Computed values

KTlInTaSe4 (space group I222) was studied in WC, where its ΔH_mix relative to KTl2TaSe4 (I-42m) and KIn2TaSe4 (I-42m) equals -1.355 meV/atom.